Computed values

When Ga₂AlInP₄ (#8) is calculated with DFT-LDA, the energy of mixing ΔE_mix (reference states: GaAlP₂ and GaInP₂, both in space group C2/m) is 10.71 meV atom⁻¹.